Calculated properties

[r²SCAN] NbCa2N3 in Cmc2_1, at 300 K: lattice thermal conductivity (a) = 13 W/(m K), lattice thermal conductivity (b) = 15 W/(m K), lattice thermal conductivity (c) = 22 W/(m K)
[r²SCAN] Ca3BiO3Cl3 in Pnma, at 300 K: lattice thermal conductivity = 0.69 W/(m K), isotopically pure lattice thermal conductivity = 0.70 W/(m K), lattice thermal conductivity in 100 nm grains = 0.67 W/(m K), lattice thermal diffusivity = 0.38 mm²/s, isochoric heat capacity = 1.83 MJ/(m³ K), heat capacity weighted anharmonic linewidth percent of frequency = 5.8
[r2SCAN+rVV10] In4CdAs4Se in R3m, at 300 K: lattice thermal conductivity (a) = 10 W/(m K), lattice thermal conductivity (b) = 10 W/(m K), lattice thermal conductivity (c) = 8.1 W/(m K)
[r²SCAN] chalcocyanite (CuSO4), at 600 K: lattice thermal conductivity (a) = 1.7 W/(m K), lattice thermal conductivity (b) = 1.5 W/(m K), lattice thermal conductivity (c) = 1.3 W/(m K)